First-principles data

When the metathesis reaction Ir(CH3)F5 + Al(CH3)3 → Ir(CH3)2F4 + Al(CH3)2F in the gas phase is calculated with ωB97X-D3(BJ), the r(Ir–C) for the bond formed in the first product is 2.04 Å, the Mayer bond order of the first product's new iridium–carbon bond is 0.91, the Hirshfeld stockholder charge on the first product's iridium atom is 0.60 e, the new Al–F bond length in the second product is 1.67 Å, the Mayer's bond order for the new aluminum-fluorine bond in the second-listed product is 1.06 and the partial atomic charge of aluminum in the second product (Hirshfeld method) is 0.65 e.